DFT results

Zr2Si2SeS in P4mm by DFT (r2SCAN) → reflectivity (450 nm) 42 %, reflectivity (550 nm) 43 %, reflectivity (633 nm) 41 %, reflectivity (650 nm) 41 %
ZrPtH in P4/nmm by DFT (r2SCAN) → reflectivity (450 nm) 48 %, reflectivity (550 nm) 45 %, reflectivity (633 nm) 44 %, reflectivity (650 nm) 45 %
Pt3Cu12Au in P4/mmm by DFT (r2SCAN) → reflectivity (450 nm) 58 %, reflectivity (550 nm) 63 %, reflectivity (633 nm) 68 %, reflectivity (650 nm) 68 %
Ca3Zn3Al8 in Immm by DFT (r2SCAN) → reflectivity (450 nm) 67 %, reflectivity (550 nm) 64 %, reflectivity (633 nm) 62 %, reflectivity (650 nm) 61 %